Calculated properties

## ZrTiV<sub>2</sub>Si<sub>2</sub> (space group P4mm)
DFT-r2SCAN results
cell volume per atom: 15 Å³ per atom

## Rb<sub>2</sub>NaZrOF<sub>5</sub> (space group I4mm)
SevenNet-l3i5 (machine-learned potential) results
softest optical mode frequency at q = 0 (negative if unstable): -28.39 cm-1

## Ga<sub>2</sub>AlAsSb<sub>2</sub> (space group P3m1), uniaxial strain ε = +2.25% along [0001]
DFT-r2SCAN results
mean strain normal to the load axis: -0.416 %

## Mo4TeSSe6 (space group Cm)
r2SCAN+D3(BJ) results
m<sub>e</sub>*: 0.75 mₑ